Computed values

According to r2SCAN+D4, Mg4ZnSe5 (R3m) has an average electron effective mass of 0.20 m_e.

At the DFT-HSE06 level, Al6 Y1 Zr1 (P-6m2, #187) shows a calculated VBM–CBM gap of 0.0 eV.

According to DFT-r2SCAN, B1 Ga2 N2 P1 (Imm2, #44) (+2% uniaxial strain along [001]) has a longest P bond length in the first coordination shell of 1.995 angstrom and a mean transverse strain ε_trans of -0.548 %.

At the RPA@PBEsol level, Ir1 Ni1 Rh1 W1 (I-4m2, #119) (remark: doubtful: it includes the strain energy of another functional's geometry) shows a formation energy of -0.2 eV atom⁻¹.